Calculated properties

Task: estimate the DFT (r2SCAN) result for Cu1 In2 Mg6 [P-62m].
Answer: B_0 49 GPa